Calculated properties

At the r2SCAN meta-GGA level, the (20-1) surface of Nb3GaSi5 [C2] shows a γ_surf of 1.96 J/m2. According to r2SCAN meta-GGA, the (0 1 0) surface plane of TaBiNa6O8 [No. 3] (remark: may be polar) has a γ_surf of 0.72 J/m2. According to r2SCAN meta-GGA, the (1 1 -1) surface plane of InCd3Mg8Te12 [No. 1] has a γ_surf of 0.40 J/m2. At the r2SCAN meta-GGA level, the (1 1 4) surface plane of Sn2ZnBeAs4 [No. 82] shows a γ_surf of 0.83 J/m2. At the r²SCAN+rVV10 level, the (011) surface of YSc2Ge6SbTe12 [C2/m] shows a γ_surf of 0.48 J/m2. At the r2SCAN meta-GGA level, the (30-32) surface plane of GaCu2 [No. 189] shows a γ_surf of 1.16 J/m2. At the r2SCAN meta-GGA level, the (015) surface of HfW2B4 [Immm] shows a γ_surf of 2.51 J/m2. According to r2SCAN meta-GGA, the (3 0 1) surface plane of InAgGeS4 [No. 82] has a γ_surf of 0.45 J/m2. At the r2SCAN meta-GGA level, the (0 0 1) surface plane of AuKO [No. 139] shows a γ_surf of 0.31 J/m2. According to r²SCAN+D4, the (0 0 1) surface plane of AuPtSe4 [No. 10] has a γ_surf of 0.22 J/m2. At the r²SCAN+U+rVV10 level, the (01-15) surface plane of Cu15O8 [No. 166] shows a γ_surf of 0.88 J/m2. At the r2SCAN meta-GGA level, the (1 1 1) surface plane of GeAs2O5 [No. 60] shows a γ_surf of 0.13 J/m2.